DFT results

According to HSE06 hybrid DFT, Sc_Ca in fluorite CaF₂ has a transition level ε(+/0) measured from the VBM of 7.58 eV and a transition level ε(+/0) measured down from the CBM of 1.87 eV. According to PBE0, the (Ta_Hf–V_Zr) defect complex in ordered Hf₀.₅Zr₀.₅O₂ (#7) (alloy in an ordered configuration) (remark: the host may rearrange around Ta_Hf–v_Zr(0); Ta_Hf–v_Zr can rearrange into a lower defect) has a transition level ε(0/-) measured from the VBM of 2.06 eV. According to r2SCAN with HSE06 band edges, Be on B's site in Ba2BN2F (Pnma) has a transition level ε(0/-) measured from the VBM of 1.01 eV and a transition level ε(0/-) measured down from the CBM of 2.68 eV. According to r2SCAN+rVV10 with HSE06 band edges, V_Mo in bulk Janus 2H-MoSeS has a transition level ε(0/-) measured from the VBM of 0.42 eV, a transition level ε(0/-) measured down from the CBM of 0.94 eV, a transition level ε(-/2-) measured from the VBM of 0.93 eV, a transition level ε(-/2-) measured down from the CBM of 0.43 eV, a transition level ε(2-/3-) measured from the VBM of 1.26 eV and a transition level ε(2-/3-) measured down from the CBM of 0.10 eV. According to r2SCAN+rVV10 with HSE06 band edges, V_Sb in Sb₂TeSe₂ (#160) (on the 3a site, fractional coordinates 0, 0, 0.21) has a transition level ε(0/-) measured from the VBM of 0.00 eV, a transition level ε(0/-) measured down from the CBM of 0.64 eV, a transition level ε(-/2-) measured from the VBM of 0.01 eV, a transition level ε(-/2-) measured down from the CBM of 0.64 eV, a transition level ε(2-/3-) measured from the VBM of 0.01 eV and a transition level ε(2-/3-) measured down from the CBM of 0.63 eV. At the HSE06 hybrid DFT level, V_Ga in Ga₂TeS₂ (#109) (remark: further charges may be stable) shows a transition level ε(+/-) measured from the VBM of 0.79 eV, a transition level ε(+/-) measured down from the CBM of 2.23 eV, a transition level ε(-/3-) measured from the VBM of 2.22 eV and a transition level ε(-/3-) measured down from the CBM of 0.79 eV. At the DD-RSH-CAM level, Mg on Al's site in alpha-CaAlF5 (C2/c) (remark: further charges may be stable) shows a transition level ε(0/-) measured from the VBM of 4.81 eV and a transition level ε(0/-) measured down from the CBM of 9.57 eV. At the r2SCAN with HSE06 band edges level, Agᵢ in AgCu₂PS₄ (#31) shows a transition level ε(+/-) measured from the VBM of 1.81 eV and a transition level ε(+/-) measured down from the CBM of 0.61 eV. At the r2SCAN+rVV10 with HSE06 band edges level, Hᵢ in Ge₂SiAs₃ (#12) shows a transition level ε(+/-) measured from the VBM of 0.56 eV and a transition level ε(+/-) measured down from the CBM of 0.54 eV. At the HSE06 hybrid DFT level, V_O in AgAlO₂ (#194) (remark: further charges may be stable) shows a transition level ε(2+/+) measured from the VBM of 1.11 eV, a transition level ε(2+/+) measured down from the CBM of 1.74 eV, a transition level ε(+/0) measured from the VBM of 1.62 eV and a transition level ε(+/0) measured down from the CBM of 1.23 eV. At the HSE06 hybrid DFT level, S vacancy in IrSiS (P21/c) shows a transition level ε(-/2-) measured from the VBM of 1.42 eV and a transition level ε(-/2-) measured down from the CBM of 0.39 eV. At the r2SCAN+rVV10 with HSE06 band edges level, F on Se's site in HgInAsSe (R3m) shows a transition level ε(+/0) measured from the VBM of 0.20 eV and a transition level ε(+/0) measured down from the CBM of 0.00 eV. At the HSE06 hybrid DFT level, Li_Mg in wurtz-stannite Cu₂MgSiSe₄ shows a transition level ε(0/-) measured from the VBM of 0.11 eV and a transition level ε(0/-) measured down from the CBM of 2.07 eV. At the HSE06 hybrid DFT level, Ga vacancy in luzonite Ga3AlAs4 (P-43m) shows a transition level ε(3+/+) measured from the VBM of 0.37 eV, a transition level ε(3+/+) measured down from the CBM of 1.29 eV, a transition level ε(+/-) measured from the VBM of 0.47 eV, a transition level ε(+/-) measured down from the CBM of 1.19 eV, a transition level ε(-/2-) measured from the VBM of 0.76 eV and a transition level ε(-/2-) measured down from the CBM of 0.90 eV. According to r2SCAN with HSE06 band edges, Li_Zn in ZnGa₃ON₃ (#1) (on the 1a site, fractional coordinates 0.16, 0.82, 0.25) (remark: further charges may be stable) has a transition level ε(0/-) measured from the VBM of 0.74 eV and a transition level ε(0/-) measured down from the CBM of 1.87 eV. According to PBE0, Be on Al's site next to a vacancy of N in wurtzite AlN (P63mc) (remark: at or just beyond a band edge in HSE06) has a transition level ε(-/2-) measured from the VBM of 6.03 eV and a transition level ε(-/2-) measured down from the CBM of 0.29 eV. At the HSE06 hybrid DFT level, interstitial H in Zn2Si2AsP3 (C2) shows a transition level ε(+/-) measured from the VBM of 1.16 eV and a transition level ε(+/-) measured down from the CBM of 0.74 eV. At the r2SCAN with HSE06 band edges level, Cl_O in TaVO₅ (#14) (crystallographic site 4e, x/a = 0.42, y/b = 0.24, z/c = 0.55) (remark: further charges may be stable) shows a transition level ε(+/0) measured from the VBM of 2.85 eV and a transition level ε(+/0) measured down from the CBM of 0.76 eV. According to PBE0, the (N_O–Y_Hf) defect complex in baddeleyite-type HfO₂ (remark: the host may rearrange around N_O–Y_Hf(+1)) has a transition level ε(+/2-) measured from the VBM of 2.43 eV. At the r2SCAN with HSE06 band edges level, Zr on Ba's site in Ba3Zr2O7 (I4/mmm) (site 4e at 0 0 0.19) (remark: further charges may be stable) shows a transition level ε(2+/+) measured from the VBM of 4.10 eV and a transition level ε(2+/+) measured down from the CBM of 0.58 eV. According to HSE06 hybrid DFT, Mgᵢ in Sr₂MgSb₂ (#36) (remark: further charges may be stable) has a transition level ε(2+/+) measured from the VBM of 1.28 eV, a transition level ε(2+/+) measured down from the CBM of 0.08 eV, a transition level ε(+/0) measured from the VBM of 1.34 eV and a transition level ε(+/0) measured down from the CBM of 0.02 eV. According to r2SCAN+rVV10 with HSE06 band edges, O_As in Sr₃As₄ (#43) (on the 16b lattice site at 0.09, 0.33, 0.48) (remark: further charges may be stable) has a transition level ε(+/-) measured from the VBM of 0.40 eV and a transition level ε(+/-) measured down from the CBM of 0.75 eV. At the r2SCAN meta-GGA level, V_Hf in HfSiO₄ (#141) (remark: the host may rearrange around v_Hf(+2); the host may rearrange around v_Hf(+1)) shows a transition level ε(2+/+) measured from the VBM of -0.03 eV. According to HSE06 hybrid DFT, the (S_O–V_Si) defect complex in α-quartz SiO₂ (remark: S_O–v_Si(-4) may not be converged) has a transition level ε(2-/4-) measured from the VBM of 6.92 eV and a transition level ε(2-/4-) measured down from the CBM of 0.86 eV. At the r2SCAN with HSE06 band edges level, V_O in scheelite-type RbIO₄ (remark: further charges may be stable) shows a transition level ε(+/0) measured from the VBM of 1.21 eV and a transition level ε(+/0) measured down from the CBM of 3.35 eV. According to HSE06 hybrid DFT, Si on Al's site in alpha-Al2O3 (R-3c) (remark: some electrons of Si_Al(-2) may be the host's own; some electrons of Si_Al(-3) may be the host's own) has a transition level ε(2-/3-) measured from the VBM of 7.89 eV and a transition level ε(2-/3-) measured down from the CBM of 0.22 eV. According to HSE06 hybrid DFT, O_F in Sr₂NF (#227) (remark: further charges may be stable) has a transition level ε(0/-) measured from the VBM of 0.60 eV and a transition level ε(0/-) measured down from the CBM of 1.85 eV. According to r2SCAN with HSE06 band edges, Sr_Y in SrY₂O₄ (#227) (remark: further charges may be stable) has a transition level ε(0/-) measured from the VBM of 0.91 eV and a transition level ε(0/-) measured down from the CBM of 4.37 eV. According to r2SCAN+rVV10 with HSE06 band edges, Pb_Bi in BiScS₃ (#11) (remark: further charges may be stable) has a transition level ε(0/-) measured from the VBM of 0.26 eV and a transition level ε(0/-) measured down from the CBM of 1.55 eV. According to HSE06 hybrid DFT, Lu_V in scheelite-type LuVO₄ has a transition level ε(4+/3+) measured from the VBM of 0.79 eV, a transition level ε(4+/3+) measured down from the CBM of 3.38 eV, a transition level ε(3+/-) measured from the VBM of 1.24 eV, a transition level ε(3+/-) measured down from the CBM of 2.94 eV, a transition level ε(-/2-) measured from the VBM of 1.59 eV and a transition level ε(-/2-) measured down from the CBM of 2.58 eV. According to r2SCAN+rVV10 with HSE06 band edges, Te_Cd in Cd₃TeS₂ (#43) (on the 16b lattice site at 0.02, 0.08, 0.51) has a transition level ε(2+/+) measured from the VBM of 0.37 eV, a transition level ε(2+/+) measured down from the CBM of 1.30 eV, a transition level ε(+/0) measured from the VBM of 0.88 eV, a transition level ε(+/0) measured down from the CBM of 0.79 eV, a transition level ε(0/-) measured from the VBM of 1.39 eV and a transition level ε(0/-) measured down from the CBM of 0.28 eV. According to DD-RSH-CAM, V_Si in Ba₂Si (#62) (remark: further charges may be stable) has a transition level ε(2+/+) measured from the VBM of 0.17 eV, a transition level ε(2+/+) measured down from the CBM of 0.01 eV, a transition level ε(+/0) measured from the VBM of 0.18 eV and a transition level ε(+/0) measured down from the CBM of 0.00 eV.